Calculated properties

We ran HSE06 on a Ge vacancy with added H near the interface of pseudomorphic Si0.5Ge0.5 on Si(001) (Si0.5Ge0.5 side of interface 1, d = 3.5 Å) (remark: one site in one model; one charge is only metastable; this method missed its lab check) and found that its transition level above valence band of Si0.5Ge0.5 (+1/0) is -0.20 eV. We ran HSE06 on a Ge vacancy near the interface of SiO2 on Si0.5Ge0.5(001) strained to Si (2.0 Å into the Si0.5Ge0.5 from interface 2, at a site bonded to 1 Ge + 3 Si) (remark: one site in one model; one charge is only metastable; a nearby site is lower; a lower state of another sort isn't counted; the defect moves or rebonds away from this site; includes a wider rearrangement of the stack; not converged with the cell's size; this method missed its lab check) and found that its transition level above valence band of Si0.5Ge0.5 (-1/-2) is 0.81 eV, its transition level below conduction band of Si0.5Ge0.5 (-1/-2) is -0.08 eV, its transition level above valence band of amorphous SiO2 (-1/-2) is 5.49 eV and its transition level below conduction band of amorphous SiO2 (-1/-2) is 1.98 eV. When a Si vacancy near the interface of HfO2/SiO2 on Si0.5Ge0.5(001) strained to Si (7.4 Å into the Si0.5Ge0.5 from interface 1, the upper (001) face of Si0.5Ge0.5 against SiO2, at a site bonded to 4 Si) is calculated with HISS (remark: one site in one model; one charge is only metastable; the defect moves or rebonds away from this site; a nearby site is lower; a lower state of another sort isn't counted; its rebonding leaves an atom further out short of a bond; not converged with the cell's size; the same calculation in HSE06 missed its lab check), the transition level above valence band of Si0.5Ge0.5 (+1/0) is 1.14 eV and the transition level above valence band of Si0.5Ge0.5 (-1/-2) is -0.24 eV.